Computed values

| formula | case | functional | remark | log10 of the rate of crossing the barrier in s⁻¹ (from the gas at 1 Torr, per free site, 100 °C) | log10 of the rate of crossing the barrier in s⁻¹ (from the gas at 1 Torr, per free site, 200 °C) | log10 of the rate of crossing the barrier in s⁻¹ (from the gas at 1 Torr, per free site, 300 °C) | log10 of the rate of crossing the barrier in s⁻¹ (from the gas at 1 Torr, per free site, 400 °C) | log10 of the rate constant of crossing the barrier in s⁻¹ (from the adsorbed state, 100 °C) | log10 of the rate constant of crossing the barrier in s⁻¹ (from the adsorbed state, 200 °C) |
|---|---|---|---|---|---|---|---|---|---|
| α-cristobalite SiO2(101) at a hydroxyl coverage of 4.9 nm⁻² (one OH per silanol Si) | reaction O-Si(NMe2)3* + H2O → O-Si(NMe2)2(OH)* + HNMe2 (co-reactant's ligand exchange; following O-H* + Si(NMe2)4 → O-Si(NMe2)3* + HNMe2; the grafted Si is bonded to one O of the surface), 1.63 nm² supercell | transition-state theory on HSE06-D3(BJ)//r²SCAN+rVV10 with a ωB97M-V cluster correction | r2SCAN+rVV10 missed its lab check on barriers | -8.1 | -6.2 | -5.0 | -4.1 | -5.5 | -1.9 |